* MoCu (space group P4/mmm, No. 123), (110) slab, 5.4 Å film: PET-OMAD-S (machine-learned potential) surface energy 2.72 J/m2
* La2AlGaO6 (space group P21/c, No. 14): MACE-MPA-0 (machine-learned potential) transverse speed of sound in a polycrystal 3.686 km/s, elastic Debye temperature 538.7 K
* Bi2CuO4 (space group I4/mmm), Al substituting for Cu, 1 in 5: r2SCAN lattice constant a 3.934 Å, lattice constant c 12.43 Å, mean distance from the doped site to its 4 nearest neighbours 1.839 Å, change in volume per atom 0.262 %
* Ta4MoS10 (space group R3m, No. 160): BEEF-vdW (remark: doubtful: it includes the strain energy of another functional's geometry) formation energy -1.03 eV/atom
* HfMoSn2Se8, Bi substituting for Sn in a sheet, 1 in 6: PBEsol (remark: doubtful: a reported test of magnetic order or of stability may not show what is said of it) density of states within about 0.4 eV of the Fermi level 0.380 states/eV per atom
* Mg2Sc6N (space group Fm-3m), (111) surface, 10.4 Å film: r2SCAN work function 4.06 eV
* In4GaTe5 (space group Immm), (001) surface, 10.8 Å film: HSE06 (remark: doubtful: it includes the strain energy of another functional's geometry) surface energy 0.29 J/m2
* SrTcO3 (space group C2/m, No. 12), (100) slab, 12.2 Å film: HSE06 mean distance to the nearest neighbour 1.984 Å, distance between the film's outermost nuclei 9.847 Å, shortest distance between two atoms 1.797 Å